r2SCAN gives Mg substituting for Ti in TiRhAs [P31m] (1 in 9) a density of states within about 0.4 eV of the Fermi energy of 0.696 states/eV per atom.